DFT results

* NbMnPd14 (P4/mmm, #123): r²SCAN Mn quadrupolar coupling constant CQ (absolute value) 1.25 MHz, frequency of the uppermost Mn NQR line 0.375 MHz
* Ti4TaB6 (Cmmm, #65): r²SCAN E_form -0.92 eV atom⁻¹